Computed values

compound  system  theory  q_Bader(Al), first atomic layer [e]  q(Al) from Bader partitioning, layer 2 [e]  Bader charge of the Al atom in the third atomic layer [e]  Bader charge of Al in layer 4 [e]  net Bader charge on the Al atom in the sixth atomic layer [e]
bare InSb(110) surface  neutral Al atom on In's site, lateral cell area of 1.80 nm²  r²SCAN+rVV10  1.60  1.76  1.78  1.79  1.79